Calculated properties

AuI [C2/m], neutral vacancy on the iodine sublattice, I-rich environment, 32 atoms per supercell by rev-vdW-DF2 (remark: doubtful: it includes the strain energy of another functional's geometry) -> formation energy 1.91 eV
Hf₂Au₃(001) [P4/nmm], 14.9 Å thin film by MACE-MPA-0 (machine-learned potential) -> surface energy 2.20 J/m2